Computed values

At the scalar-relativistic PBE0 level, an isolated pair of neutral He and Li atoms (lowest electronic state found, head-on collision, by centre-of-mass energy) (remark: not checked against measurements) shows a turning-point distance for a collision energy of 1 eV of 1.290 angstrom, a turning-point distance for a collision energy of 3 eV of 1.026 angstrom, a turning-point distance for a collision energy of 10 eV of 0.769 angstrom, a turning-point distance for a collision energy of 30 eV of 0.540 angstrom, a turning-point distance for a collision energy of 100 eV of 0.3027 angstrom and a turning-point distance for a collision energy of 300 eV of 0.1511 angstrom.
At the DFT (LDA) level, Hf0.5Zr0.5O2 (polar orthorhombic Pca2₁) doped with Er on 18.8% of the cation sublattice and charge-balanced by vacancies on 4.69% of O sites (stress-free, one quasi-random Hf13Zr13Er6O61 cell, single domain, axis 1 the long one and 3 along the polarization as counted from fluorite) (remark: not checked against measurements; the polar phase is strongly distorted; a more distorted form of the stress-free polar phase is lower) shows a piezoelectric charge constant d31 of 13.9 pm/V, a piezoelectric charge constant d32 of -4.8 pm/V, a piezoelectric charge constant d15 of 2.8 pm/V and a piezoelectric charge constant d24 of 15.3 pm/V.
According to RPBE, a single adatom of Mo on Co(0001) with one quarter of its top-layer sites taken by Ag (remark: functionals disagree on its spin; the added element's arrangement is assumed) has an adatom–Co bond length (shortest) at the most stable site of 2.27 angstrom, a perpendicular height over the clean surface's highest atom, in the most favorable site of 0.92 angstrom, a Bader charge at the most stable site of 0.36 e and an adatom local spin magnetic moment, magnitude, by Hirshfeld analysis at the energetically most favourable site of 0.94 μ_B.
At the ωB97X-D3(BJ) level, gaseous TeEt2⁻ (doublet, in loosely held pieces, anion of: diethyltellurium) (remark: the ion is at best metastable) shows a shortest tellurium–carbon distance of 2.165 angstrom.